Calculated properties

PBEsol on HSE06 geometries gives a nearest-neighbor In(Hf)–Li(i) pair in monoclinic HfO2 (charge +1, spin 1/2, about C1 symmetry, nucleus: Hf with 7 O at 2.05 to 2.24 Å, 3.56 Å from the atom with the most spin) (remark: the isotropic part lacks core polarization) a Hf-177 isotropic HFCC of -9.43 MHz and a ¹⁷⁷Hf anisotropic hyperfine parameter b (A∥ = a + 2b) of -0.31 MHz.